Computed values

Calculations on ordered Cs0.5Rb0.5LiS (P4mm, No. 99) with DFT-PBEsol yield a lowest optical phonon frequency at Γ (imaginary shown as negative) of 66.21 cm-1, an average electronic part of the relative permittivity of 4.118, a directionally averaged long-wavelength refractive index of 2.029 and a birefringence (ne − no) of -0.047.